First-principles data

At the PET-MAD-S 1.6 (machine-learned potential) level, In6P4SbAs (space group C2) shows a volume of 27.5 Å³/atom.

At the LDA level, Cu5Au4Zn3 (space group P321) shows a volume of 13.6 Å³/atom.

According to r2SCAN, Zr3VN4 (space group Cmmm) has a density of states within about 0.4 eV of the Fermi level of 0.279 states/eV per atom, a spin polarisation near the Fermi level of -0.52 % and a largest spin moment on one atom of 1.677 μB.

At the PBE level, the point defect Pb_Na (11-fold site) in hexagonal Na3Sb (substitution level 1/18) shows a net spin moment of the cell of 1 μB and a largest spin moment on one atom of 0.181 μB.

According to PBEsol, the neutral point defect Ti_Mg in MgB2TiO6 (space group R-3) (40-site supercell) has a mean outward shift of the defect site's first shell of neighbours of -0.071 Å and a largest shift of a host atom of 0.078 Å.

According to PET-OMat-S (machine-learned potential), Na2ZnHgAs2 (space group P-4m2) has a volume of 23.0 Å³/atom.

At the r2SCAN level, the (010) surface of Pt5NiGe3Si (space group Amm2) (6.9 Å film) shows a work function of 4.93 eV.

At the PBEsol level, PbGe7 (space group Pmm2) shows a density of states within about 0.4 eV of the Fermi level of 0.093 states/eV per atom.

At the PBEsol level, the (001) surface of scheelite-type CaMoO4 (space group I41/a) (11.3 Å film) shows a mean distance to the nearest neighbour of 1.875 Å, a distance between the film's outermost nuclei of 10.33 Å and a shortest distance between two atoms of 1.751 Å.

According to PBE+D3(BJ), the neutral point defect V_W (site 1 of 4) in ordered WS1.25Se0.75 (space group Cm) (24-atom supercell, elemental reference states) has a formation energy of 5.51 eV.

Experimentally, AlN (P63mc) has an ionisation energy of 9.5 eV (air-exposed epitaxial film, unchanged after sputter and anneal, synchrotron ARUPS). At the r2SCAN level, a zinc-blende AlN(110) slab (10.8 Å thick layer) shows an ionization energy of 5.81 eV.

At the LDA level, the point defect Bi_Sn in delta-AuSn (substitution level 1/16) (remark: doubtful) shows a density of states within about 0.4 eV of the Fermi level of 0.327 states/eV per atom.

According to LDA, the point defect Hf_Ti (site 1 of 2) in Ti2IrPtSi4 (space group Pm) (12.5% Hf-doped, at a (100) biaxial strain of +1.5% (ordered structure's axes)) has a density of states within about 0.4 eV of the Fermi level of 0.468 states/eV per atom.

According to r²SCAN+D3(BJ), an AgO(101) slab (space group P42/mmc) (11.1 Å thick layer) has a work function of 5.53 eV.

According to PBEsol, the (100) surface of CsFe2SiAs (space group I4mm) (3.7 Å film) has a work function of 4.04 eV.

At the PBE level, the point defect Bi_Si in PtPdGeSi (space group Pmn21) (25% Bi doping) shows a density of states within about 0.4 eV of the Fermi level of 0.332 states/eV per atom.

At the r²SCAN+rVV10 level, the point defect La_Ca (8-fold site) in Ca2SrMgSi2 (space group P21/c) (substitution level 1/8) (remark: doubtful: it includes the strain energy of another functional's geometry) shows a substitution energy of -0.08 eV.

According to PBEsol, a rock-salt SrO(001) slab (space group Fm-3m) (10.4 Å thick layer) (remark: doubtful: it includes the strain energy of another functional's geometry) has a surface energy of 0.60 J/m2.

At the LAK level, the neutral point defect N_i in In5AlN6 (space group P3m1) (36-atom supercell, elemental reference states) (remark: doubtful: it includes the strain energy of another functional's geometry) shows a formation energy of 1.80 eV.

According to r²SCAN+rVV10, an atomically thin sheet of TaTe2 (space group R-3m) (1-layer slab) has a work function of 4.53 eV.

At the PBE level, a CoWP(001) slab (space group Pnma) (6.7 Å thick layer) shows a surface energy of 2.45 J/m2.

According to HSE06@PBE, HfPtS4 (space group P2/m) (remark: doubtful: the cell's symmetry or starting geometry may have kept it from a lower structure) has a calculated smallest direct gap of 1.910 eV.

According to PBEsol, PtCu5 (space group C2/m) has a density of states within about 0.2 eV of the Fermi level of 0.324 states/eV per atom.

According to vdW-DF-C09, P substituting for S (next to 3 Mo) in TaMoS4 (space group P-6m2) (1 in 16) (remark: doubtful: it includes the strain energy of another functional's geometry) has a substitution energy of 1.98 eV.